{"formula": "KMgP", "sg": "P6_3/mmc, #194", "case": "spin-paired calculation", "xc": "DFT-r2SCAN", "shear modulus [GPa]": 22, "Young's modulus [GPa]": 54}
{"formula": "NaBiV2O6", "sg": "I4mm, #107", "xc": "DFT-r2SCAN", "shear modulus [GPa]": 33, "Young's modulus [GPa]": 84}
{"formula": "A15 V3Sb", "sg": "Pm-3n, #223", "xc": "DFT-r2SCAN", "shear modulus [GPa]": 86, "Young's modulus [GPa]": 225}
{"formula": "Cs3NaPb8O18", "sg": "R-3m", "xc": "r2SCAN+rVV10", "shear modulus [GPa]": 17.3, "Young's modulus [GPa]": 45.7}
{"formula": "thallium monoselenide (TlSe)", "sg": "P6_3/mmc, #194", "xc": "r2SCAN+rVV10", "shear modulus [GPa]": 12.6, "Young's modulus [GPa]": 34.9}
{"formula": "NiAs-type titanium monosulfide", "case": "spin-paired calculation", "xc": "DFT-PBE", "shear modulus [GPa]": 86, "Young's modulus [GPa]": 215}
{"formula": "ScHf2Ta2N4", "sg": "R-3m", "xc": "DFT-r2SCAN", "shear modulus [GPa]": 102.6, "Young's modulus [GPa]": 273}
{"formula": "CeCu3Ir4O12", "sg": "Im-3, #204", "xc": "r2SCAN+U", "shear modulus [GPa]": 67, "Young's modulus [GPa]": 184}
{"formula": "PaNiSi", "sg": "P-6m2, #187", "xc": "DFT-r2SCAN", "shear modulus [GPa]": 58, "Young's modulus [GPa]": 154}
{"formula": "LiPt2In", "sg": "I4/mmm, #139", "xc": "DFT-r2SCAN", "shear modulus [GPa]": 56, "Young's modulus [GPa]": 149}
{"formula": "FeCo2Be", "sg": "Fm-3m, #225", "xc": "DFT-r2SCAN", "shear modulus [GPa]": 90, "Young's modulus [GPa]": 235}
{"formula": "Ta5Ge3", "sg": "I4/mcm, #140", "xc": "DFT-r2SCAN", "shear modulus [GPa]": 108, "Young's modulus [GPa]": 277}
{"formula": "LuTiSn", "sg": "I4/mmm", "case": "no spin", "xc": "DFT-r2SCAN", "shear modulus [GPa]": 43, "Young's modulus [GPa]": 109}
{"formula": "Zr3O4S2", "sg": "I4/mmm, #139", "xc": "DFT-r2SCAN", "shear modulus [GPa]": 104, "Young's modulus [GPa]": 266}
{"formula": "beta-manganese sulfide", "sg": "F-43m, #216", "xc": "DFT-PBE", "shear modulus [GPa]": 17, "Young's modulus [GPa]": 45}
{"formula": "Ti2N2IBr", "sg": "P2/c, #13", "xc": "r2SCAN+rVV10", "shear modulus [GPa]": 31, "Young's modulus [GPa]": 75}
{"formula": "Tl2Ti(BO3)2", "sg": "R-3", "xc": "r2SCAN+rVV10", "shear modulus [GPa]": 27, "Young's modulus [GPa]": 65}
{"formula": "CaTi(BO3)2", "sg": "R-3, #148", "xc": "r2SCAN+rVV10", "shear modulus [GPa]": 67.3, "Young's modulus [GPa]": 173}
{"formula": "GdCoSi2", "sg": "Cmcm, #63", "xc": "DFT-PBE", "shear modulus [GPa]": 55, "Young's modulus [GPa]": 144}
{"formula": "KYBe4N4", "sg": "P4/nbm", "xc": "r2SCAN+rVV10", "shear modulus [GPa]": 61, "Young's modulus [GPa]": 150}
{"formula": "GdNb2Mo2H5", "sg": "I4/mmm", "xc": "DFT-r2SCAN", "shear modulus [GPa]": 68, "Young's modulus [GPa]": 178}
{"formula": "potassium lanthanum sulfide (KLaS2)", "sg": "R-3m, #166", "xc": "DFT-r2SCAN", "shear modulus [GPa]": 25, "Young's modulus [GPa]": 62}
{"formula": "CuCrO2", "sg": "R-3m", "xc": "r2SCAN+U", "shear modulus [GPa]": 61, "Young's modulus [GPa]": 163}
{"formula": "KAuBr2", "sg": "P2_1/c, #14", "xc": "r2SCAN+rVV10", "shear modulus [GPa]": 4, "Young's modulus [GPa]": 11}
{"formula": "ThRh2Si2", "sg": "I4/mmm, #139", "xc": "DFT-r2SCAN", "shear modulus [GPa]": 97, "Young's modulus [GPa]": 246}
{"formula": "GdMgAu2", "sg": "Fm-3m, #225", "xc": "DFT-PBE", "shear modulus [GPa]": 11, "Young's modulus [GPa]": 31}
{"formula": "LiBe2", "sg": "Fd-3m, #227", "xc": "DFT-r2SCAN", "shear modulus [GPa]": 70, "Young's modulus [GPa]": 158}
{"formula": "GdMgCuAu", "sg": "F-43m, #216", "xc": "DFT-PBE", "shear modulus [GPa]": 10, "Young's modulus [GPa]": 30}
{"formula": "Li3Ni4IrGa2", "sg": "R-3m, #166", "xc": "DFT-r2SCAN", "shear modulus [GPa]": 67, "Young's modulus [GPa]": 172}
{"formula": "Li3LaSb2", "sg": "P-3m1, #164", "case": "spin-paired calculation", "xc": "r2SCAN+rVV10", "shear modulus [GPa]": 33.4, "Young's modulus [GPa]": 80.1}
{"formula": "TbPd2CuIn2", "sg": "P-3m1, #164", "xc": "DFT-PBE", "shear modulus [GPa]": 26, "Young's modulus [GPa]": 72}
{"formula": "LuIr3", "sg": "Pm-3m, #221", "xc": "DFT-PBE", "shear modulus [GPa]": 104, "Young's modulus [GPa]": 269}